Simulation summary

[LDA] CoCsCl3 (space group No. 194): magnetization M = 0.60 μB per atom
[r²SCAN] Pt3Nb2 (space group No. 71): lattice parameter along the a axis = 2.802 Å, b lattice parameter = 4.011 Å, unit-cell edge length c = 14.30 Å, theoretical density = 15.94 g cm⁻³, nearest-neighbor distance averaged over all atoms = 2.777 Å